adsorbate-free Mo (110) facet, I atom (bonded to 3 Mo of the surface; one of 4 alike) of reacted SiI4 (split into Si (on Mo) and 4 × I (on Mo)), adsorbed at an areal density of 0.89/nm² by r2SCAN ΔSCF on r2SCAN+rVV10 geometries (remark: not checked against measurements; other products may be lower) => I 3d5/2 BE shift (after adding the work function of the surface without adsorbates, reference: I attached to Si in SiI₄ vapor) -1.83 eV, I 3d5/2 BE shift, initial-state part (adsorbate-free surface WF added, reference: I bonded to Si in gas-phase SiI₄) 0.79 eV, electronic relaxation part of the work-function-corrected iodine 3d5/2 XPS shift vs. I attached to Si in SiI₄ vapour (Φ of the adsorbate-free surface added) -2.62 eV
reaction Al(CH₃CH(CH₂)CH₃)2(EtCp)* → Al(CH₃CH(CH₂)CH₃)2* + (EtCp)* on Al-terminated NiAl(100) by r2SCAN+rVV10//rev-vdW-DF2 (remark: the same calculation in rev-vdW-DF2 missed its lab check; a bond is so stretched that an adsorbate may be little more than its pieces; an adsorbate's ring lies on the surface, and has nearly left its metal; the path may not begin at the reactant's pose; further bonds break past the saddle) => activation energy from the adsorbed reactant 0.59 eV